First-principles data

harmonic transition-state theory on r2SCAN+rVV10//rev-vdW-DF2 predicts that *CH3CHCH2 → *CH3CHCH + *H over Ir(111) (remark: the same calculation in rev-vdW-DF2 missed its lab check on barriers) has a log10 of the forward rate coefficient in s⁻¹ at 200 °C of 12.0, a log10 of the forward rate coefficient in s⁻¹ at 300 °C of 12.1, a log10 of the forward rate coefficient in s⁻¹ at 400 °C of 12.2, a log10(k_rev/s⁻¹) at 300 °C, per site at unit coverages of 8.5 and a log10 of the reactive sticking coefficient at 300 °C of 0.0.